Ni₂Al₃ (P3̄m1), hydrogen hopping between interstitial positions, rate-limiting transition state for 3D diffusion, H with 2 Al and 2 Ni neighbors
functional: r2SCAN
Bader charge on H: -0.71 e
hydrogen atomic volume V from Bader partitioning: 6.5 Å³

the reaction CH2CCH2* → CH2CCH* + H* on Ru(10-11)
functional: RPBE//rev-vdW-DF2
intrinsic activation energy of the surface step, from the adsorbed reactant: 0.15 eV
transition-state energy referenced to the vapour-phase reactant: -1.54 eV

a-Si:H with C_H = 10 at.% (simulation cell: H₁₂Si₁₀₈), reaction Si-H + HF → Si-F + H2 of one molecule with one Si-H bond, at a 1.5 Å bond chosen as representative, where the Si under attack has one H neighbor at 1.50 Å and three Si at 2.35, 2.36 and 2.36 Å, and the leaving H is bound to 1 Si
functional: rev-vdW-DF2 on r²SCAN+rVV10 geometries
remark: barely checked against measurements; a learned potential made the glass; some cells of the glass have a lower form; probably about 0.2 eV too low, to judge by coupled cluster on molecules
relative TS energy ΔETS (w.r.t. the gas-phase reactant and guest-free glass): 1.28 eV

F-terminated Ge(100)-(2×1) (one F per dimer atom), etch step (*Ge)GeF3 + HF(g) → *GeH + GeF4(g) (HF breaking the last Ge-Ge back bond; once the site has reacted with 2 F2), in-plane cell area of 1.28 nm²
functional: HSE06-D3(BJ)//r²SCAN+rVV10
remark: not checked against measurements
energy of adsorption before reaction (negative = favourable): -0.51 eV

polar orthorhombic (Pca21) Hf0.5Zr0.5O2 with La on 6.25% of the cation sites and compensating vacancies on 1.56% of the O sites, (111) film at -1% biaxial strain, one quasi-random Hf15Zr15La2O63 cell, uniform polarization reversal through the tetragonal structure
functional: r2SCAN
remark: the same calculation in r2SCAN+rVV10 missed its lab check; the tetragonal structure is distorted; real films switch at far lower fields
Ec (intrinsic, max. path slope, forward): 8.0 MV/cm
intrinsic switching field from the maximum slope of the energy path, backward: 5.5 MV/cm

perovskite SrTiO3 with 1 Sn for Ti in 8 formula units, stress-free, space group R3, pseudocubic axes a ≤ b ≤ c
functional: PBEsol
remark: not checked against measurements; the cell is polar, so this may be a frozen ferroelectric's response; omits the quantum motion that keeps real SrTiO3 non-polar; includes local shifts around the defects
P_ion (formal charges): 13.8 μC/cm2

two-atom system of uncharged N and Rb in free space, lowest-energy state found, classical scattering from the repulsive branch, as a function of c.m. collision energy
functional: scalar-relativistic MP2
remark: not checked against measurements
elastic momentum-transfer cross section Qm at 100 eV: 2.58 Å²
elastic momentum-transfer cross section Qm at 300 eV: 1.52 Å²
elastic momentum-transfer cross section Qm at 1000 eV: 0.703 Å²
elastic momentum-transfer cross section Qm at 3000 eV: 0.307 Å²

two-atom system of uncharged Ga and Pb in free space, most stable electronic state found, E = 0 for the dissociated atoms
functional: scalar-relativistic Hartree-Fock
remark: not checked against measurements; lacks spin-orbit coupling, which matters here
pair potential V(r) at r = 1.1 Å: 137.2 eV
pair potential V(r) at r = 1.2 Å: 87.37 eV
pair potential V(r) at r = 1.3 Å: 56.52 eV
pair potential V(r) at r = 1.4 Å: 37.04 eV
pair potential V(r) at r = 1.5 Å: 24.53 eV
pair potential V(r) at r = 1.6 Å: 16.34 eV

Sr-substituted m-phase Hf₀.₅Zr₀.₅O₂ (P21/c) with a Sr cation fraction of 3.12% and a compensating O-vacancy fraction of 1.56%, on a (001) polar-phase template at -3% epitaxial strain, in its own energetically favored orientation, one Zr₁₆Hf₁₅SrO₆₃ quasirandom configuration
functional: HSE06 on r²SCAN+rVV10 geometries
remark: not checked against measurements
theoretical band-gap energy (counting any defect levels): 5.36 eV

*H₂O + *Br → *HBr + *OH on MoSi₂(101̄1) (hexagonal, Si-terminated)
functional: harmonic transition-state theory on optB88-vdW//rev-vdW-DF2
remark: the same calculation in rev-vdW-DF2 missed its lab check on barriers; the surface itself rearranges
log10 of the forward reaction rate per site in s⁻¹ at unit coverages and 200 °C: 8.3
log10 of the forward reaction rate per site in s⁻¹ at unit coverages and 300 °C: 9.0
log10 of the forward reaction rate per site in s⁻¹ at unit coverages and 400 °C: 9.5

gas-phase dissociative ionization e⁻ + SiI(NMe2) → Si(NMe2)⁺ + I + 2 e⁻
functional: CCSD(T)//ωB97X-D3(BJ)
remark: not checked against measurements
thermodynamic energy threshold E_thr at 0 K: 9.35 eV

NbN (P6̄m2), aluminum diffusion via vacancies, Nb-site substitutional–vacancy pair, vacancy also on the Nb site
functional: RPBE on r²SCAN geometries
remark: not checked against measurements; activation energies built on it missed their lab check
Em in the (001) plane: 2.62 eV
upper bound on the migration barrier for three-dimensional diffusion: 3.36 eV
E_saddle,max (solute hops) − E_min (solute–vacancy pair): 0.96 eV